DFT results

With r2SCAN+rVV10, we obtain for dimethylbis(methylcyclopentadienyl)hafnium adsorbed on a full inhibitor layer of acetylacetone (enol) (bound by Hacac + OH* → C5H7O2* + H2O; 3.3 per nm²), less one molecule per cell, on amorphous HfO2 with 6.7 OH per nm² (1.19 nm² cell) (remark: not checked against measurements; one patch of a glass that a learned potential made) a molecular ΔE_ads (negative for binding) of -0.70 eV.

With r2SCAN+rVV10, we obtain for bis(cyclopentadienyl)ruthenium adsorbed on (111)-oriented TiN terminated by a full monolayer of NH instead of the next plane of nitrogen (0.93 nm² supercell) a nearest-neighbor distance from the molecule's C to surface H of 2.50 Å and a net Bader charge of the adsorbed molecule of -0.01 e.